amorphous InGaZnO4, O atom (bonded to 1 In and 2 Ga; 3.54 Å from the defect) at interstitial H (charge +1; as a hydroxyl; nearest metals Zn at 2.5 Å, Ga at 2.5 Å, In at 2.6 Å, In at 3.4 Å and In at 3.4 Å) / LAK on r2SCAN geometries (remark: such values missed their lab check; a learned potential made the glass) / quadrupole coupling C_Q of ¹⁷O: -3.58 MHz